DFT results

Formula	Case	Functional	Adsorbate C–N bond length [angstrom]
Al(CH3CH(CH2)CH3)(N(CH3)2) adsorbed on Al-terminated Al3Ti(110)	-	rev-vdW-DF2	1.48
CH2C(C)N/Al3Ta(110) (Al-terminated)	-	rev-vdW-DF2	1.45
Al(dmap)(CH3)2 adsorbed on Ni(111)	dmap: 1-dimethylamino-2-propoxide	rev-vdW-DF2	1.48